Simulation summary

* α-cristobalite SiO$_2$(101) surface with 4.9 single silanol groups per nm², gain peak (mostly the bend of CH bonded to two C and Hf) in the infrared difference spectrum (after less before, reacting groups only, field normal to the surface, 20 cm-1 line width) of the step O-H* + Hf(MeCp)2Me(OMe) → O-Hf(MeCp)2(OMe)* + CH4, 1.6 nm² surface cell: r²SCAN+rVV10 (remark: such values missed their lab check in r2SCAN+rVV10; the product may have lower forms) ω$_{harm}$ 1253 cm-1